Computed values

crystal	system	functional	remark	oxygen-17 quadrupolar coupling C_Q [MHz]
InGaZnO4 (amorphous, quench rate = 270 K/ps)	O atom (bonded to 2 In and 1 Zn; to 2 In and 2 Zn without the defect; 3.41 Å from the defect) at an O vacancy holding two H (charge +2; as one H on metal and a hydroxyl; the missing O was bonded to 1 In, 1 Ga and 2 Zn; nearest metals Ga at 1.8 Å, Zn at 2.1 Å, In at 2.3 Å, Zn at 2.5 Å and Zn at 3.3 Å)	LAK on r2SCAN geometries	such values missed their lab check; a learned potential made the glass	4.10